Computed values

Calculations on HfNbGe2Sb2 [P4mm] with DFT (r2SCAN) yield a CIELAB lightness L* of 77, a redness (a*) of -1, a CIELAB b* of -3 and a chroma C* of 3.